1. Li2Zn3Te4 in P-43m, +1.6% biaxial strain in the (111) plane, other dimensions held: revPBE+D3(BJ) computed band gap 1.55 eV